Computed values

| Compound | Case | Functional | Remark | Calculated energy gap (counting any defect levels) [eV] |
|---|---|---|---|---|
| Hf0.5Zr0.5O2 (polar orthorhombic Pca2₁) doped with Gd on 6.25% of the cation sublattice and charge-balanced by vacancies on 1.56% of O sites | (111) film, +1% biaxial strain, one Hf15Zr15Gd2O63 SQS | HSE06 on r²SCAN+rVV10 geometries | not checked against measurements; 4f levels left out | 4.9 |